Computed values

| Compound | Space group | Functional | Remark | Mixing enthalpy with respect to I41md TaGe and I41md TaP [meV per atom] |
|---|---|---|---|---|
| Ta4Ge3P | C2 | DFT-r2SCAN | doubtful: the cell and its end members may not have kept one structure | 3.587 |
| monoclinic Ta4GeP3 | No. 5 | r2SCAN+SOC | doubtful: the cell and its end members may not have kept one structure | 13.47 |